Computed values

orthorhombic MgTaAu2 (space group Pmmm), on the lattice of MgTaIr2 by PBEsol => average DOS within approximately ±0.2 eV of the Fermi level 0.612 states/eV per atom, ⟨v_F⟩ 5.027 10⁵ m/s, ħω_p (directional average) 5.928 eV, bulk resistivity × MFP, directional mean 8.698 10⁻¹⁶ Ω m²
orthorhombic HgMg3Se4 (space group Amm2) by PBEsol => highest Γ-point phonon frequency of the simulation cell 308.4 cm^-1